formula, symmetry, system, theory, remark, result, measured
freestanding anatase (I41/amd) TiO2 (112) slab with 6 cation layers, -, "εxx = εyy = -2%, clean slab", r²SCAN on r²SCAN+rVV10 geometries, not checked against measurements, "surface energy (mean of both faces, relative to the equally strained crystal) 1.1 J/m2; magnitude of the difference between its faces' vacuum levels 0.00 eV", -
unsupported (011) nanosheet comprising 7 cationic layers of antipolar Pbca-Hf0.5Zr0.5O2, -, "indices based on a 10.0 × 5.2 × 5.1 Å unit cell, layered Hf/Zr ordering, bare surfaces", LDA on r²SCAN+rVV10 geometries, not checked against measurements, surface energy (mean of both faces) 2.0 J/m2; energy relative to the bulk monoclinic (P21/c) phase 668.0 meV per cation; energy of the crystal that it was cut from relative to the bulk monoclinic (P21/c) phase 26.8 meV per cation; magnitude of the difference between its faces' vacuum levels 0.03 eV, -
Ta, Im-3m, "(310) surface, unreconstructed, vicinal to (110)", LDA on rescaled PBEsol geometries, not checked against measurements, surface energy 2.9 J/m2, Ta (Im-3m): mean surface energy 2.5 J/m² (solid at melting point)
free-standing (110) slab of polar orthorhombic (Pca21) HfO2 with 7 cation layers, -, "polar axis along c, clean surfaces", PBEsol on r²SCAN+rVV10 geometries, not checked against measurements, surface energy (mean of both faces) 1.8 J/m2; energy relative to the bulk monoclinic (P21/c) phase 637.6 meV per cation; energy of the crystal that it was cut from relative to the bulk monoclinic (P21/c) phase 60.0 meV per cation; magnitude of the difference between its faces' vacuum levels 0.13 eV, -